| Formula | Symmetry | Theory | Result |
|---|---|---|---|
| Sc5ZrTcRu | C2 | a learned potential, on a structure that the potential relaxed and DFT didn't | volume by a learned potential, on a structure that it relaxed and DFT didn't 20.68 Å³ per atom; formation energy by a learned potential, on a structure that it relaxed and DFT didn't -0.208 eV per atom; energy above rivals by a learned potential, on a structure that it relaxed and DFT didn't 64 meV per atom |
| TaO(AsO4) | P4/n | DFT (r2SCAN) | static dielectric constant 14 |